Calculated properties

Within rev-vdW-DF2, orthorhombic ordered Sn$_{0.5}$Ge$_{0.5}$Se [No. 31] (biaxially strained by +3.6% in the (010) plane) is found to have a longest Se bond length in the first coordination shell of 2.822 angstrom and a lattice strain Δd/d$_0$ of the (010) planes of -1.928 %.
Within PET-OMAD-S (machine-learned potential), an atomically thin sheet of TiSSe (biaxial strain ε$_∥$ = +1.2%) is found to have an E$_{strain}$ of 2.230 meV per atom and an average in-plane stress σ$_{2D}$ (+ tensile, − compressive) of 0.882 N/m.